First-principles data

Q: What does r²SCAN + T-matrix and Boltzmann transport give for As on Zn's site in wurtzite ZnO [P63mc] (charge +1, no free-carrier scattering, averaged over directions) (remark: this method missed its lab check on dopants that give free carriers; the defect's scattering is probably a little low)?
A: The defect concentration at which κ_latt(300 K) is 10% below its defect-free value is 7.7e+18 per cm³ and the defect concentration at which κ_latt(300 K) is 50% below its defect-free value is 1.1e+20 per cm³.

Q: What does r²SCAN-D4//PBE0-D3(BJ) give for the gas-phase reaction Ta(OEt)5 → Ta(OEt)4 + OEt (remark: not checked against measurements)?
A: The enthalpy of bond dissociation at 298 K is 415.9 kJ mol⁻¹.

Q: What does r²SCAN+rVV10 give for AlN(10-10), with one OH on each top Al and one H on each top N, after adsorbing 1.1 HF per nm² (lateral cell area of 0.93 nm²) (remark: a rebuilt layer, which a real surface needn't reach; the starting surface has a lower form)?
A: The valence-band maximum (VBM) of the upper half-slab on the absolute vacuum scale is -5.46 eV and the CBM of the slab's upper half vs. vacuum is -1.15 eV.

Q: What does LAK give for Pd4Y3 [R-3, rhombohedral] (DFT-r2SCAN optimised crystal structure)?
A: The ⟨v_F⟩ is 4.48 ×10⁵ m/s.

Q: What does HISS give for nitrogen substituting for oxygen in amorphous InGaZnO4 with a low density of 5.53 g/cm³ (fourfold O site in the pristine host, with Ga at 1.88 Å and Zn at 1.96, 2.03 and 2.12 Å) (remark: a learned potential made the glass; not checked against measurements, and a related check on crystals missed; a single hole may be bound too weakly; one site in one model; includes a lasting rearrangement of the glass)?
A: The transition level ε(+1/0) measured down from the CBM is 0.87 eV, the transition level ε(0/−1) measured down from the CBM is 1.43 eV, the transition level ε(+1/0) measured from the VBM is 2.35 eV and the transition level ε(0/−1) measured from the VBM is 1.79 eV.

Q: What does LC-ωPBE give for a Si dangling bond back-bonded to three N atoms near the interface of Si3N4 on the polar faces of Al0.25Ga0.75N (5.1 Å into the amorphous Si3N4 from interface 2, the N face, (000-1), of Al0.25Ga0.75N against Si3N4, total charge 0, reaction: Si• + H2 → Si-H + H) (remark: one path at one site in one model; not checked against measurements)?
A: The energy barrier from the initial state to the transition state is 0.44 eV, the reverse barrier is 0.24 eV and the ΔE_rxn is 0.20 eV.

Q: What does ωB97M(2)//PBE0-D3(BJ) give for the gas-phase reaction Mo(CO)5(NMe3) → Mo(CO)5 + NMe3 (remark: this method missed its lab check)?
A: The enthalpy of bond dissociation at 298 K is 140.7 kJ mol⁻¹.

Task: estimate the r²SCAN-D4//ωB97X-D3(BJ) result for the gas-phase ion-pair formation e⁻ + APTES → CH3CH2OSi(CH2CH2)(OCH2CH3)2⁻ (rearranged) + CH2NH2⁺ + e⁻ (parent molecule: (3-aminopropyl)triethoxysilane) (remark: not checked against measurements).
Answer: 0 K thermochemical limit for the reaction 8.96 eV

Q: What does r²SCAN + Landauer transport give for a symmetric Σ5 [001] tilt grain boundary on the (310) plane of CsCl-type NiAl containing W in place of Al (1.29 solutes per nm² of boundary) (remark: this method missed its lab check on pure metals' clean boundaries; may not be converged)?
A: The excess specific resistance relative to the clean boundary is 0.365 fΩ m², the RA product is 0.940 fΩ m², the electron reflection coefficient R (mean) is 48.5 % and the conductance per area from the Landauer formula is 0.5157 ×10¹⁵ S/m².

Q: What does r²SCAN (VASP) give for Zn on Ga's site at the coherent twin boundary on (111) in GaAs [F-43m] (a rotation twin, charge -1, relative to its site in the bulk on the polar fault's lower-energy side) (remark: not checked against measurements; uncertain by about 0.005 eV from the potential step across the fault)?
A: The E_site (hexagonal stacking, 1.2 Å from the fault midplane toward the anion face) is 0.004 eV, the relative energy of the site with local cubic stacking 2.0 Å from the fault midplane on the cation-face side is 0.013 eV, the site energy at 4.5 Å from the fault center toward the anion face (cubic stacking) is -0.001 eV and the relative energy of the site with local cubic stacking 5.3 Å from the fault midplane on the cation-face side is 0.002 eV.

Q: What does LAK + Boltzmann transport with a constant relaxation time give for Nb5Ga13 [Cmmm] (r2SCAN structure, axes c < a < b) (remark: the same calculation in r2SCAN missed its lab check on Hall coefficients for a constant mean free path; so anisotropic that a polycrystal's value can lie far from the mean)?
A: The ordinary Hall coefficient for B ∥ a and ω_cτ ≪ 1 at 295 K (R_H < 0 for electrons) is 3.50 ×10⁻¹⁰ m³/C, the ordinary Hall coefficient for B ∥ b and ω_cτ ≪ 1 at 295 K (R_H < 0 for electrons) is 7.86 ×10⁻¹⁰ m³/C, the weak-field ordinary Hall constant at 295 K for a c-axis field (positive if hole-like) is 5.22 ×10⁻¹⁰ m³/C and the ordinary Hall coefficient R_0 in the weak-field limit at 295 K, averaged over directions (negative for electron-like carriers) is 5.52 ×10⁻¹⁰ m³/C.

Q: What does r²SCAN ΔSCF on HSE06 geometries give for an O atom (bonded to 2 Si at 1.63 to 1.64 Å with an angle of 142°; 3.2 Å from the defect's centre; 1.7 Å into the amorphous SiO2 from the interface) at a Si dangling bond (backed by three Si, a model of the Pb1 centre) (charge 0; spin moment 1 μB; 0.6 Å into the Si from the interface) in a stack of nitrided SiO2 on Si(001) (remark: atoms' shifts narrowly missed their lab check; one small model of the interface; the mean of any spin-split line)?
A: The O 1s core-level shift relative to the same atom in the defect-free structure is -0.04 eV.

Q: What does HSE06 on r²SCAN geometries give for a Zn atom (neighbours O at 1.94, 1.96, 1.96 and 2.14 Å; nearest metal Zn at 2.82 Å; 1.97 Å from the defect) at an O vacancy (charge +1; the missing O was bonded to 2 In and 2 Zn; nearest metals Zn at 2.0 Å, In at 2.3 Å, Zn at 2.5 Å, In at 2.9 Å and Zn at 3.3 Å) in amorphous indium-zinc oxide (1:5 In:Zn) (remark: a learned potential made the glass; it may ionize in a larger cell; this form is never the stable one in HSE06)?
A: The s-channel spin population in the atom's projector augmented-wave sphere is 0.014 electrons, the on-site p spin magnetisation within the PAW radius is 0.013 electrons and the d-projected spin population within the atomic PAW sphere is 0.006 electrons.

Q: What does HSE06 give for the point defect Rh(Zr) in m-ZrO2 (total magnetic moment 1 μB for q = 0 and 0 μB for q = -1) (remark: such energies were too low in their lab check)?
A: The vertical photoluminescence energy for electron capture at charge 0 is 2.63 eV and the vertical optical transition energy for electron ionization at q = -1 is 4.27 eV.

Task: estimate the LDA result for SrHfO3 (perovskite, 8 f.u. cell, 1 La in place of Sr, 1 N in place of O) (most stable of the arrangements considered, mechanically free, symmetry Pm) (remark: not checked against measurements).
Answer: calculated band-gap energy 3.0 eV

Task: estimate the ωB97M-V//ωB97X-D3(BJ) result for the gas-phase dissociative ionization e⁻ + RuCpCl(CO)2 → RuCp(CO)2 + Cl⁺ + 2 e⁻ (remark: not checked against measurements).
Answer: 0 K thermochemical limit for the reaction 16.36 eV

Q: What does PBE0-D3(BJ)/SMD//B3LYP-D4 with no outer waters give for the aqueous half-reaction [MnO3(OH)] + H⁺ + e⁻ ⇌ [MnO2(OH)2] (remark: the same calculation in ωB97M-V/SMD missed its lab check; the method's mean absolute error on like measurements is 0.38 V)?
A: The standard reduction potential E° versus the standard hydrogen electrode is 1.88 V.

Task: estimate the PBEsol ΔSCF on HSE06 geometries result for a Ge atom (bonded to 1 H at 1.54 Å, 1 O at 1.88 Å and 2 Ge at 2.41 Å; 0.9 Å into the Ge from the interface) in a stack of Al2O3 on Ge(001) (remark: atoms' shifts narrowly missed their lab check; one small model of the interface).
Answer: Ge 2p core-level shift with respect to the mean binding energy in the germanium interior 0.70 eV, Ge 2p binding energy shift without final-state screening, measured from the average line inside the germanium 0.26 eV and electronic relaxation contribution to the Ge 2p BE shift from the average over interior atoms of the germanium layer 0.44 eV

Task: estimate the harmonic transition-state theory on rev-vdW-DF2 result for the reaction ScCl3* + H* → ScCl2* + HCl* on Al/Sc-terminated Al3Sc(111) (remark: this method missed its lab check on barriers; no saddle, and the path may rise further).
Answer: log10 of the forward rate constant in site⁻¹ s⁻¹ at 200 °C and unit coverages -11.6, log10 of the forward rate constant in site⁻¹ s⁻¹ at 300 °C and unit coverages -7.0, log10 of the forward rate constant in site⁻¹ s⁻¹ at 400 °C and unit coverages -3.8 and log10 k_b (s⁻¹ per site, unit coverages) at 300 °C 12.8

Task: estimate the LDA result for a bilayer of MoSSe (S-Mo-Se from the bottom) sliding from AbA BaB to AbA CbC stacking (sites lettered from the bottom, anions in capitals) (remark: not checked against measurements).
Answer: unit-cell parameter frozen at the single-layer value 3.182 Å, change in the electrostatic potential step (top vacuum minus bottom vacuum) -22.3 mV, magnitude of ΔP_2D/2 on switching (out-of-plane dipole per unit area) 0.099 pC/m, sliding barrier E_b from the AbA BaB state 33.67 meV per unit cell, E_barrier/area for interlayer sliding from AbA BaB 3.841 meV/Å² and activation energy for interlayer sliding from AbA CbC stacking 3.67 meV per unit cell

Q: What does LAK on r²SCAN geometries give for an In atom (bonded to 5 O; 3.97 Å from the defect) at an O vacancy holding one H (charge +1; as H on metal; the missing O was bonded to 3 In; nearest metals In at 2.1 Å, In at 2.3 Å, In at 2.6 Å, In at 2.9 Å and In at 3.3 Å) in amorphous indium gallium zinc oxide with an atomic ratio of In:Ga:Zn = 5:1:6 (remark: such values missed their lab check, which had only other elements; a learned potential made the glass)?
A: The C_Q(¹¹⁵In) is 156 MHz.

Task: estimate the PBEsol result for Si3N4 [P63/m, hexagonal] (β-Si3N4 prototype, uniaxial strain ε_zz with z ⊥ (0001), ε_xx = ε_yy = ε_xy = 0).
Answer: tensile stress (true) at 1.2% extension 6.18 GPa, tensile stress (true) at 3% extension 14.6 GPa, tensile stress (true) at 6% extension 26.9 GPa, tensile stress (true) at 9% extension 36.7 GPa, tensile stress (true) at 12% extension 44.4 GPa and tensile stress (true) at 15% extension 50.2 GPa

Task: estimate the r²SCAN ΔSCF on r²SCAN+rVV10 geometries result for a surface Co atom (bonded to H and 7 Si; 0.5 Å below the adsorbate-free surface's top heavy atom) beside reacted HI (split into I (on Co and Si) and H (on Co)) on bare CoSi2(111), ending in a Si-Co-Si trilayer (coverage 0.91 per nm²) (remark: its lab check passed, but had no case like this; other products may be lower).
Answer: binding energy offset of the cobalt 2p3/2 photoemission peak from the substrate's own peak -0.03 eV, initial-state component of the Co 2p3/2 binding energy shift with respect to the substrate line 0.09 eV and final-state relaxation term in BE(Co 2p3/2) − BE(substrate Co 2p3/2) -0.12 eV

Task: estimate the r²SCAN+rVV10 result for the reaction SiHSiH3(g) + H* → SiH2(SiH3)* (insertion in a surface bond) at a surface Si atom on H-covered Si(110) (1.25 nm² cell).
Answer: Si–Si distance for the bond formed in the reaction, in the product 2.37 Å and Si-H internuclear distance across the new bond in the optimized product structure 1.48 Å

Task: estimate the r²SCAN+rVV10 result for perovskite SrTiO3:In,Ta (1 In_Ti + 1 Ta_Ti per 8 f.u.) (most favorable arrangement found, cell and ions relaxed, space group P1, referred to pseudo-cubic axes a ≤ b ≤ c) (remark: this method missed its lab check; functionals give different space groups; the cell is polar, so this may be a frozen ferroelectric's response; omits the quantum motion that keeps real SrTiO3 non-polar).
Answer: soft-mode frequency along the a axis 43 cm^-1, soft-mode wavenumber along b 43 cm^-1, soft-mode frequency (E ∥ c) 143 cm^-1, soft-mode fraction of the ionic dielectric constant along a 0.16, proportion of the ionic dielectric response along b arising from the soft phonon 0.13 and relative contribution of the soft mode to the lattice dielectric constant along c 0.10

Q: What does LDA give for wurtzite GaN alloyed with Gd at 41.7% of the cation sites (zero stress, one Ga28Gd20N48 special quasirandom structure (SQS), single-domain) (remark: not checked against measurements)?
A: The elastic stiffness constant C11 is 207 GPa, the elastic stiffness constant C12 is 119 GPa, the elastic stiffness constant C13 is 120 GPa, the elastic stiffness constant C33 is 199 GPa and the elastic stiffness constant C44 is 50 GPa.

Task: estimate the optB88-vdW//r²SCAN+rVV10 result for the reaction C4H11OSi* + H2 → SiMe3(OMe) + H* at a full inhibitor layer of methoxytrimethylsilane (bound by SiMe3(OMe) → SiC4H11O* + ½ H2; 2.6 per nm²) on clean Mo(110) (lateral cell area: 1.54 nm²) (remark: r2SCAN+rVV10 missed its lab check on layers' densities and losses; a barrierless path may exist; a higher saddle may lie on the way; a lower path may exist; the adsorbed molecule has a nearly broken bond; the saddle covers only part of the step).
Answer: transition-state energy relative to the adsorbed state 0.61 eV

Q: What does r²SCAN-D4/SMD//B3LYP-D4 give for Si-Ge bond breaking by HF2⁻(aq) in SiGe modeled as a Si(GeH3)(OH)2-GeH3 cluster (no further explicit waters, etchant at 1 mol/L, associative path) (remark: this method missed its lab check; the change with temperature is unreliable; with so few waters the separated reactants lie too high, so the etchant seems too reactive; ωB97M-V's barriers for Ge and SiGe are far above those from measured etch rates)?
A: The decadic logarithm of the Eyring–Polanyi rate per bond in s⁻¹ at 80 °C with etchant at 1 mol dm⁻³ is 6.5.

Task: estimate the r2SCAN result for β-Ga2O3 (C2/m) with Se on 2.78% of the O sites (1.6×10²¹ cm⁻³) (periodic array of neutral dopants, site beside 3 Ga (1 of them tetrahedral), at the undoped r2SCAN lattice, no spin-orbit coupling) (remark: not checked against measurements).
Answer: number of free charge carriers in the host bands per impurity atom 0.00

Q: What does PBE0-D3(BJ)//ωB97X-D3(BJ) give for the gas-phase reaction Ru(tmm)(CO)2 + C6H5OH → RuH(OC6H5)(tmm)(CO)2 (second reactant: a molecular model of a phenolic hydroxyl; surface modeled: an oxidised carbon mask, or a resist; tmm: trimethylenemethane) (remark: not checked against measurements)?
A: The 298 K activation enthalpy for the triplet channel measured from the separated-reactant asymptote is 218.0 kJ mol⁻¹.

Q: What does rev-vdW-DF2 give for Mo(PF3)4 surface species on an MoSi2(112) slab (tetragonal, Si-terminated) (remark: the surface itself rearranges)?
A: The shortest Mo-Si distance (adsorbate Mo, surface Si) is 2.75 Å, the shortest Mo-Mo bond length at the adsorbate/surface interface is 3.10 Å, the longest intra-adsorbate Mo-P bond length is 2.41 Å and the longest intra-adsorbate F-P bond length is 1.59 Å.

Task: estimate the HSE06 result for W on In's site with added H near the interface of amorphous Al2O3 on bixbyite In2O3(001) (6.6 Å into the bixbyite In2O3 from interface 1) (remark: one site in one model; the passivant doesn't stay bonded at the defect; an unsure charge correction; not checked against measurements).
Answer: H binding energy E_b (vs. free atom, E_F at the bixbyite In2O3 VBM, positive = bound) 4.78 eV and energy gain on capture of a neutral H atom from vacuum (Fermi level at the gap centre of In2O3 in the bixbyite structure, positive if exothermic) 3.48 eV